Computed values

At the revTPSS level, In3AlN2Sb2 (Cmm2) (at 3 GPa) shows a DOS near EF (about ±0.2 eV) of 0.255 states/eV per atom.

At the DFT (LDA) level, a two-dimensional crystal of Bi1 Sc1 Se2 Te1 (remark: doubtful) shows a VBM depth below vacuum of 4.9 eV.

At the optB88-vdW level, InBN2 (P3m1) shows a calculated lowest direct band-gap energy E_dir of 0.743 eV.

At the SevenNet-l3i5 (machine-learned potential) level, SnGe3S4 (Pm) (remark: doubtful: it includes the strain energy of another functional's geometry) shows a formation energy from the elements of -0.3 eV atom⁻¹.

At the rev-vdW-DF2 level, MoNbS4 (P-6m2) (+2.4% biaxial strain in the (0001) plane) shows a min. optical phonon freq. at Γ (imag. as negative) of 13.93 1/cm.

According to PBE+D3, C1 Se1 Sn1 Zn1 (I212121) (uniaxial [010] strain of -1.5%) has a strain energy of 0.900 meV atom⁻¹ and a uniaxial tensile stress (negative in compression) of -0.987 GPa.

At the MACE-MPA-0 (machine-learned potential) level, ordered Cd0.5Zn0.5O (P3m1) (in the HgZnO2 lattice) shows a min. optical phonon freq. at Γ (imag. as negative) of 70.94 1/cm.

At the MACE-MPA-0 (machine-learned potential) level, B20 MnSi (uniaxial [110] strain of +2.4%) shows a strain energy of 5.910 meV atom⁻¹ and a uniaxial tensile stress (negative in compression) of 6.662 GPa.

At the DFT-PBE level, Ca3 F8 Pb1 (P4/mmm) shows an effective mass of electrons of 1.39 mₑ.

According to DFT-PBE, Ti2CSn MAX phase has a formation energy from the elements of -0.8 eV atom⁻¹.

At the vdW-DF-cx level, ordered Sn0.375Ge0.625 (Pm) (at 1 gigapascals) shows a DOS near EF (about ±0.4 eV) of 0.079 states/eV per atom.

At the DFT-PBE level, ordered ZnSe0.5Te0.5 (P3m1) (biaxially strained by +2% in the (10-10) plane, cell otherwise fixed) shows a strain energy of 6.718 meV atom⁻¹ and a half-trace of the in-plane stress tensor (compression negative) of 2.105 GPa.

According to DFT-PBE, Ga1 Se1 Te1 Tl1 (C2) has a mass per unit volume of 6.385 g/cm3, an average nearest-neighbour interatomic distance of 2.737 Å, an a-axis length of 10.72 Å, a b-axis length of 8.434 Å, a cell parameter along the c axis of 6.953 Å and a β (conventional cell) of 127.3 °.

At the DFT-PBEsol level, ordered Ga0.5Al0.5Sb (F-43m) shows a formation energy from the elements of -0.1 eV atom⁻¹.

At the SevenNet-l3i5 (machine-learned potential) level, S4 Sn1 Zr1 (P-4m2) shows a mean atomic volume of 22 A^3/atom.

According to DFT-PBE, Ag2 Na1 P1 S4 (I-42m) has a calculated band gap Eg of 1.6 eV.